First-principles data

Cs2AgAlC6 (#44) | r²SCAN | volume: 26.9 Å³/atom
Fe6ZnGa (#225) | r²SCAN | net moment: 1.89 μB/atom
CaLuAlO4 (#107) | r²SCAN | net moment: 0.00 μB/atom
Ra5O(O2)F6 (Cm) | HSE | theoretical band gap: 4.33 eV
Mn2NiCu2 (#139) | r²SCAN | density: 7.83 g/cm³ | energy above competing phases: 7 meV/atom | cohesive energy: 3.92 eV/atom | states at Fermi level: 0.36 per eV per atom
Mn2O3 (#45) | r2SCAN+rVV10 | gain of a non-collinear order over the lowest collinear one: 0.0 meV per magnetic atom | gain of a non-collinear order with the crystal held: 0.0 meV per magnetic atom | gain of a non-coplanar order over the lowest flat or collinear one: 0.0 meV per magnetic atom | gain of the lowest order found, collinear or not, over the try's own: 0.0 meV per magnetic atom | net moment per magnetic atom with spins free to turn: 0.00 μB | magnetisation with spins free to turn: 0.00 T
MnFeO3(OH) (Pmn21) | r2SCAN+U | shear modulus: 114 GPa | Young's modulus: 282 GPa
PbZnTeO6 (#149) | r²SCAN | net moment: 0.00 μB/atom
BaMn2H6 (P6/mmm) | r²SCAN | largest atomic moment: 3.03 μB | magnetisation: 0.00 T | size of the spin polarisation at Fermi level: 0.0 % | lead of parallel spins over the best other order: -15 meV per magnetic atom
Ti3Fe8Al (#156) | r²SCAN | volume: 13.1 Å³/atom
PtSeI (#2) | rev-vdW-DF2 | density: 8.45 g/cm³ | energy above competing phases: 92 meV/atom
BaTiN2 (#64) | r²SCAN | energy of formation: -1.50 eV/atom